We ran DFT-r2SCAN on a pair made of the oxygen interstitial and magnesium replacing silicon in 4H-silicon carbide (4H polytype, charge 0, Cs symmetry, atom: the defect's O, with 1 C, 1 Si and 1 Mg as neighbours) and found that its ωE (stiffest axis, all other atoms clamped) is 963 cm^-1, its Einstein wavenumber along the intermediate principal axis (all other atoms fixed) is 579 cm^-1 and its ν̃_E (softest axis, all other atoms fixed) is 263 cm^-1.
When Sn on Si's site next to interstitial H in diamond cubic Si in Fd-3m (charge +1, Cs symmetry, atom: the defect's H, with 1 Si and 1 Sn as neighbours) is calculated with DFT-r2SCAN, the ωE (stiffest axis, all other atoms clamped) is 2141 cm^-1, the Einstein wavenumber along the intermediate principal axis (all other atoms fixed) is 603 cm^-1 and the ν̃_E (softest axis, all other atoms fixed) is 267 cm^-1.